compound, space group, theory, result
Zn3Tl3AlGa2O12, "Cm, No. 8", PBE, average distance d_avg from Ga to the 5 nearest atoms 1.984 angstrom; average distance d_avg from Al to the 5 nearest atoms 1.903 angstrom
Mg6Al2ScGaO12, Pm, PBEsol, average distance d_avg from Ga to the 5 nearest atoms 1.893 angstrom; average distance d_avg from Sc to the 5 nearest atoms 1.984 angstrom